First-principles data

crystal  space group  system  method  remark  result
bare W(110)  -  band of the antisymmetric W-O stretch of O bonded to three W (2 modes per cell) at the reacting site after the step MoO2Cl2 → MoOCl2* + O*, 1.1 nm² cell  rev-vdW-DF2  the product may have lower forms  d_avg of the bonds involved in the stretching mode 2.081 Å
InAl3As4  P-43m  point defect Bi_In, chemically ordered alloy  DD-RSH-CAM  spin-orbit coupling matters here, and is left out  (+/2+) double donor level above the valence band 0.65 eV; (+/2+) double donor level below the conduction band 1.61 eV; (0/+) donor level above the valence band 1.13 eV; (0/+) donor level below the conduction band 1.13 eV
α-cristobalite SiO2(101) surface with 4.9 single silanol groups/nm²  -  reaction O-H* + Ge(OMe)4 → O-Ge(OMe)3* + MeOH (first ligand exchange), cell area 1.63 nm²  RPBE//r²SCAN+rVV10  not checked against measurements  reactant Ead (negative for exothermic adsorption) -0.08 eV; reaction energy after byproduct desorption, relative to the separated reactants -0.07 eV; reaction energy at the best site found, after byproduct desorption and relative to the separated reactants -0.13 eV; reaction energy from isolated reactants to adsorbed products (before desorption) -0.18 eV; ΔE_des (gaseous product) 0.11 eV
an O vacancy with added F near the interface of Al2O3 on Ga-terminated GaAs(001)  -  0.1 Å into the amorphous Al2O3 from interface 1, the upper cation-terminated (001) face of GaAs against Al2O3  HISS  one site in one model; one charge is only metastable; the same calculation in HSE06 missed its lab check  trap energy ET − EV for the +1/0 transition, with respect to the GaAs valence band 2.11 eV
zinc-blende GaP  F-43m  Pd on Ga's site, net spin 2 μB at charge +1 and 3 μB at charge 0  HSE06  the spin is unsure  mass-weighted lattice relaxation ΔQ between the +1 and 0 charge states 1.55 amu^½ Å; peak atomic displacement for the +1/0 charge-state pair 0.08 Å
non-crystalline In2O3  -  O atom (neighbours In at 2.00 Å (which has 5 O), In at 2.08 Å (6 O), In at 2.11 Å (5 O)), pristine structure from quench run 7, 1 eV line broadening, absolute energy scale set by the measured peak of ZnO  r²SCAN with a full core hole  such values missed their lab check; a learned potential made the glass  E_onset (O K-edge, σ = 0.25 Mb) 531.40 eV; centroid energy of the O K-edge absorption spectrum between 528 and 548 eV 538.46 eV; O K-edge NEXAFS peak position (1st of 3) 532.8 eV; hν at the 2nd of 3 O K-edge absorption maxima 536.5 eV; E_peak (O K-edge absorption, peak 3 of 3) 541.3 eV
2H-molybdenum(IV) sulfide  -  (Re_Mo + Se_S) complex, 2H, expt. lattice, +1 charge state  r²SCAN  -  Bader atomic charge at a single S site (distance to defect centre: 4.1 Å) -0.62 e
Bi substituting for Au at the Σ7 (321)[-111] symmetric tilt grain boundary in fcc Au  -  one Bi atom per 0.32 nm² of boundary, pulled along its normal at 0 K with the lateral lattice held, 44-site bicrystal 5.1 Å across at its narrowest with boundaries 12 Å apart, strain counted from the clean bicrystal's length  r²SCAN  a rearranged structure's, as its atoms slid first  most-stretched Au–Au bond length at peak stress 4.13 Å; radius of the biggest void at the stress peak, to the nearest nucleus 2.3 Å; maximum interatomic lateral slip at the point of maximum stress 0.4 Å
a-InGaZnO (In:Ga:Zn = 1:3:6)  -  O atom (bonded to 1 Ga and 2 Zn; to 1 Ga and 3 Zn without the defect; 3.93 Å from the defect) at an O vacancy with one H 2.3 Å away (charge -1; as H on metal; the missing O was bonded to 1 Ga and 3 Zn; the metals nearest to the vacant site are Ga at 1.5 Å, Zn at 1.7 Å, Zn at 1.7 Å, Zn at 2.6 Å and In at 3.4 Å)  r²SCAN  not checked against measurements; a learned potential made the glass; metals trap two of the electrons, and in HSE06 such forms are almost never as stable as charge +1; without the cell's charged background, about 0.2 eV higher per unit of positive charge; with the core hole its sign may differ  initial-state contribution to the O 1s binding energy shift from the average over O atoms in the defect-free film 0.17 eV; O 1s binding energy shift in the initial-state approximation, relative to the same atom without the defect -0.29 eV
β-gallia  -  (In_Ga + H_i) complex, charge state +1, at the Ga site coordinated by 6 O at 1.94–2.07 Å  r²SCAN  -  Bader atomic charge at a single O site (distance to defect centre: 0.9 Å) -1.33 e; Bader atomic charge at a single O site (distance to defect centre: 2.3 Å) -1.31 e; Bader atomic charge at a single Ga site (distance to defect centre: 2.4 Å) 2.00 e; Bader atomic charge at a single O site (distance to defect centre: 2.4 Å) -1.30 e; Bader atomic charge at a single Ga site (distance to defect centre: 2.6 Å) 1.91 e; Bader atomic charge at a single O site (distance to defect centre: 2.7 Å) -1.29 e
silicon (100) surface in the 2×1 reconstruction with one chlorine atom at each end of every dimer  -  etch step Cl(g) → Cl (on the site's own Si), with the surface's Ge-Si parted (the first reaction of Cl• near the Si-Si back bond of (*Ge)(*Si)SiCl2; once the site has reacted with 1 Cl2; Ge in place of one of the site's Si neighbours), cell area 1.18 nm²  r²SCAN+rVV10  includes the strain of a crowded layer; its k-points omit Γ, so the gap may be too wide  highest occupied level of the slab relative to the vacuum level before reaction -6.11 eV; LUMO level of the slab before the etch step (E_vac = 0) -4.62 eV
bare (100) facet of NiO  -  ligand transfer O* + CCl4 → O-CCl3* + Cl*, which hands Cl to a top Ni atom (originally bonded to 5 O), 1.38 nm² supercell  r²SCAN+rVV10  other bonds change too  zero-point energy correction to the reaction energy, from separated reactants to product 0.03 eV
CoSi  P213  free-standing 0.62 nm thick (110) film, 12 atomic layers, both faces Si-terminated and cut 0.58 Å above the next Co/Si layer, with 3.7 F atoms/nm² adsorbed in an ordered layer on the top face  r²SCAN  this method missed its lab check on elements' work functions; magnetic here, unlike the bulk, perhaps spuriously  WF (avg. of top and bottom faces) 5.15 eV
clean TiN(100) surface after addition of 2.8 H/nm²  -  recoil ejection of TiH from the surface, 8.873 eV center-of-mass recoil of TiH along the outward normal, with its Ti atom 1.74 Å below the highest atom and 5 Ti-N bonds to the substrate, cell area 0.71 nm², T = 0 K, one trajectory  r²SCAN molecular dynamics  -  increase in potential energy at t = 8.8 fs 0.80 eV; increase in potential energy at t = 19.3 fs 2.75 eV; increase in potential energy at t = 29.8 fs 4.78 eV; increase in potential energy at t = 44.8 fs 6.05 eV; increase in potential energy at t = 64.3 fs 7.22 eV; increase in potential energy at t = 91.3 fs 7.84 eV
2×1-reconstructed Si0.5Ge0.5(100) surface, one H per dimer atom  -  etch step (*Si)2(*SiH)GeF + HF(g) → (*Si)2GeF2 + *SiH2 (HF breaking the Ge-Si dimer bond), initial bond lengths at one Ge site: Ge–F 1.76 Å, Ge–Si 2.40, 2.41, 2.45 Å, cell area 1.22 nm²  transition-state theory on RPBE//r²SCAN+rVV10  r2SCAN+rVV10 missed its lab check on barriers; one random arrangement of the alloy  log10(k/s⁻¹) from the adsorbed state at 25 °C -12.4
an O vacancy near the interface of amorphous La2O3 on amorphous SiO2  -  4.6 Å into the amorphous SiO2 from interface 2, at a site bonded to 2 Si  HISS  one site in one model; a metastable level in HSE06; includes a wider rearrangement of the stack; not converged with the cell's size; the same calculation in HSE06 missed its lab check  trap energy ET − EV for the +1/0 transition, with respect to the a-La2O3 valence band 0.63 eV
a free-standing (001) film of 6 cation layers cut from θ (C2/m) Al2O3  -  indexed on a 11.8 × 2.9 × 5.6 Å cell, bare  LDA on r²SCAN+rVV10 geometries  not checked against measurements  surface energy (mean of both faces) 2.18 J/m²; energy relative to the bulk α (corundum, R-3c) phase 514.7 meV per cation
CdTe  F-43m  Al on Cd's site at the Cd core of the Frank partial of interstitial type, Burgers vector 1/3⟨111⟩, line along ⟨110⟩, fault plane (111), lowest core structure found, one defect per 18.5 Å of line  r²SCAN  this method missed its lab check in Si; includes the potential of a charged line, which depends on the cell  defect–dislocation binding energy at EF = EV + 0.67 eV, positive for attraction 0.54 eV; defect–dislocation binding energy at EF = EV + 1.15 eV, positive for attraction 0.54 eV
platinum silicide (PtSi)  Pnma  cleavage on the (001) plane, MnP structure, setting with c > a > b, interlayer spacing 0.98 Å at the cut, Si termination on both surfaces  PBEsol on rescaled r²SCAN geometries  not checked against measurements; in r2SCAN the structure is unstable, or nearly so, even before it's strained  ideal work of separation to form two surfaces relaxed with (1×1) periodicity 3.42 J/m²; sum of the unrelaxed surface energies of the two cleavage faces (γ1 + γ2) 3.80 J/m²; critical stress σc for rigid cleavage, estimated at the r²SCAN peak-stress opening 27.3 GPa
a-InGaZnO (In:Ga:Zn = 2:1:2)  -  O atom (bonded to 3 In; 2.54 Å from the defect) at an O vacancy (charge 0; the missing O was bonded to 3 In and 1 Zn; nearest metals In at 1.7 Å, Zn at 1.8 Å, In at 2.1 Å, In at 2.6 Å and Zn at 3.5 Å)  r²SCAN  such values missed their lab check; a learned potential made the glass  oxygen-17 quadrupolar coupling C_Q 4.33 MHz; electric-field-gradient (EFG) asymmetry η 0.17
perovskite CaTiO3 with 2 Na for Ca and 2 Ta for Ti in 8 formula units  -  one quasi-random cell, stress-free, space group P1, pseudocubic axes a ≤ b ≤ c  LDA  the same calculation in PBEsol on the r2SCAN+rVV10 structure missed its lab check  aa component of the electronic dielectric tensor 5.93; ion-clamped dielectric constant along b 5.91; ε∞ along c 5.77
silicon carbide (SiC)  F-43m  Be on Si's site at the C core of the 90° Shockley partial, Burgers vector 1/6⟨112⟩, line along ⟨110⟩, glide plane (111), core structure: glide set, with the double-period reconstruction, one defect per 12.3 Å of line  HSE06 on r²SCAN geometries  the same calculation in r2SCAN missed its lab check in Si  defect–dislocation binding energy at EF = EV + 0.55 eV, positive for attraction 1.83 eV; defect–dislocation binding energy at EF = EV + 2.23 eV, positive for attraction 0.37 eV
iridium monosilicide (IrSi)  Pnma  point defect Y_Ir, rich limits from the elemental reference phases or the onset of spontaneous vacancy formation, neglecting secondary compound phases  RPBE on r²SCAN geometries  not checked against measurements  Y impurity formation energy in the Ir-rich limit, referenced to bulk Y 0.99 eV; Y impurity formation energy in the Si-rich limit, referenced to bulk Y -0.33 eV
missing O atom with N added, near the boundary of amorphous Al2O3 on amorphous InGaZnO4  -  2.4 Å into the a-InGaZnO4 from interface 1  HSE06  one site in one model; one charge is only metastable; the glass itself may hold the carrier; the defect moves or rebonds away from this site; includes a wider rearrangement of the stack; its depth differs with its charge; this method missed its lab check  trap energy ET − EV for the +4/+3 transition, with respect to the a-InGaZnO4 valence band 3.43 eV
a 2-atom Rh cluster on β-Si3N4(10-10) with 4.5 NH2 and 4.5 NH per nm²  -  lowest form found, unreacted with the surface  r²SCAN+rVV10  this method missed its lab check; an atom lies within the surface; may include a change of the surface itself  energy per atom to break the cluster up completely into isolated adatoms on the surface 0.42 eV; energy to remove one atom from the cluster as an isolated adatom 0.84 eV
the gas-phase dissociation GaMe2(iPr-amd) → GaMe2 + iPr-amd  -  iPr-amd: N,N'-diisopropylacetamidinato  B2GP-PLYP-D3(BJ)//ωB97X-D3(BJ)  not checked against measurements  0 K bond dissociation energy 4.50 eV
ZrO2:N in the monoclinic P21/c phase, N on 3.12% of the anion sublattice, compensating V_O on 1.56% of sites  -  constrained to polar-phase (001) (ε_biaxial = 0%), own most stable orientation, Zr32O61N2 per cell  PBEsol  not checked against measurements  energy difference from the polar Pca2_1 film, E − E_film(Pca2_1) -50.9 meV per formula unit
wurtzite ZnO co-doped with Na (25% of cation sites) and B (25% of cation sites)  -  fully relaxed Zn24Na12B12O48 supercell, one special quasi-random structure  r²SCAN+rVV10  -  effective CN of Zn 3.7; mean bond length around Zn 1.960 Å; effective CN of Na 4.2; mean bond length around Na 2.245 Å; effective CN of B 3.0; mean bond length around B 1.392 Å
monoclinic ZrO2  P21/c  Si on Zr's site next to interstitial H, charge 0, spin 1/2, about C1 symmetry, nucleus: O with 1 Si at 1.64 Å and 2 Zr at 2.16 to 2.17 Å, 1.64 Å from the atom with the most spin  HSE06  this charge is never the stable one  ¹⁷O A-tensor eigenvalue of smallest magnitude -7.52 MHz; oxygen-17 hyperfine interaction tensor eigenvalue with the middle absolute value -7.95 MHz; largest-magnitude principal value of the ¹⁷O hyperfine tensor -26.5 MHz; core contribution to the ¹⁷O Fermi contact term 4.66 MHz
adsorbed SiH2I on the silicon-terminated (110) surface of Mo3Si already bearing 3.7 N(CH3)2 per square nanometer  -  supercell area of 1.35 nm²  r²SCAN+rVV10//rev-vdW-DF2  the same calculation in rev-vdW-DF2 missed its lab check on clean surfaces; an adsorbed state may be short-lived; the search may have missed a lower arrangement of the layer  change in adsorption energy relative to the clean surface (positive = weaker binding) 0.04 eV
Ni(001)/P4mm-PbZr0.5Ti0.5O3(001)/Ni(001) junction in short circuit  -  16 cation planes thick, ending in (Zr,Ti)O2 below and PbO above, ordered alloy, fcc Ni strained to fit the film, single domain, polarized away from the top interface  r²SCAN+rVV10  not checked against measurements; an interface reacted  through-thickness strain in the middle of the film relative to bulk strained to the same in-plane lattice -0.9 %
amorphous In-Zn-O with In:Zn = 2:1  -  O atom (neighbours Zn at 1.93 Å (which has 4 O), Zn at 1.96 Å (5 O), In at 2.01 Å (5 O), Zn at 2.07 Å (5 O)), pristine structure from quench run 2, 1 eV line broadening, absolute energy scale set by the measured peak of ZnO  r²SCAN with a full core hole  such values missed their lab check; a learned potential made the glass  E_onset (O K-edge, σ = 0.25 Mb) 531.65 eV; centroid energy of the O K-edge absorption spectrum between 528 and 548 eV 538.97 eV; O K-edge NEXAFS peak position (1st of 3) 535.1 eV; hν at the 2nd of 3 O K-edge absorption maxima 537.6 eV; E_peak (O K-edge absorption, peak 3 of 3) 546.0 eV